With vdW-DF2, we obtain for RbK2I3 (P-3m1) a volume per atom of 48.1 Å^3/atom.
Calculations on HfZrAg (I4mm) with optB88-vdW yield a volume per atom of 21.1 Å^3/atom.
Calculations on LaCu (Cmcm) with HSE06 yield a volume per atom of 25.6 Å^3/atom.
Calculations on Ta4NiIr7 (C2/m) ((001) in-plane biaxial strain of +1%) with PET-OMat-S (machine-learned potential) yield a volume per atom of 15.4 Å^3/atom.